cubic Laves phase CaPt2 (at 1.5 GPa) was studied in DFT (PBE), where its near-Fermi-level density of states (DOS, window half-width ≈ 0.2 eV) equals 0.703 states/eV per atom.
Within DFT-LDA, ordered Hf0.5Zr0.5Se1.5Te0.5 [P3m1] (+1% biaxial strain in the (0001) plane, other dimensions held) is found to have a near-Fermi-level density of states (DOS, window half-width ≈ 0.2 eV) of 0.189 states/eV per atom.
Within DFT (r2SCAN), Ba2SbTaO6 [P4/mmm] (at 8 GPa) (remark: doubtful) is found to have a near-Fermi-level density of states (DOS, window half-width ≈ 0.2 eV) of 0.134 states/eV per atom.
Cu3Se2 [P-42_1m] (+2.25% shear strain between [001] and [110]) was studied in DFT-LDA, where its near-Fermi-level density of states (DOS, window half-width ≈ 0.2 eV) equals 0.795 states/eV per atom.
Au3Cu3Sn2 [Amm2] (-1.5% uniaxial strain along [010]) was studied in DFT (r2SCAN), where its near-Fermi-level density of states (DOS, window half-width ≈ 0.2 eV) equals 0.257 states/eV per atom, its E_strain equals 0.523 meV atom⁻¹ and its uniaxial stress (+ tensile, − compressive) equals -0.578 GPa.
Within DFT (PBE), CoCuSn8 [C222] (on the lattice of CoAuSn8) is found to have a near-Fermi-level density of states (DOS, window half-width ≈ 0.2 eV) of 0.383 states/eV per atom.
niobium monohydride [I4/mmm] was studied in DFT (PBEsol), where its near-Fermi-level density of states (DOS, window half-width ≈ 0.2 eV) equals 0.533 states/eV per atom and its average Fermi velocity equals 4.809 10⁵ m/s.
CaMgHfGe2 [Cmmm] was studied in DFT (PBEsol), where its near-Fermi-level density of states (DOS, window half-width ≈ 0.2 eV) equals 0.289 states/eV per atom, its Hill shear modulus equals 57.78 GPa and its polycrystalline Young's modulus (Hill) equals 139.5 GPa.
PbTaCSn [R3m] was studied in MS2, where its near-Fermi-level density of states (DOS, window half-width ≈ 0.2 eV) equals 0.494 states/eV per atom and its average Fermi velocity equals 6.421 10⁵ m/s.
Ti6GaSn [P-6m2] was studied in DFT-LDA (remark: doubtful), where its near-Fermi-level density of states (DOS, window half-width ≈ 0.2 eV) equals 0.842 states/eV per atom.
V2IrNiSi2 [R3m] was studied in DFT (PBE), where its near-Fermi-level density of states (DOS, window half-width ≈ 0.2 eV) equals 0.765 states/eV per atom, its degree of spin polarisation around EF equals 87.57 % and its maximum local spin moment equals 0.924 Bohr magnetons.
Hf2ZrCAs [R3m] was studied in DFT (PBEsol), where its near-Fermi-level density of states (DOS, window half-width ≈ 0.2 eV) equals 0.566 states/eV per atom.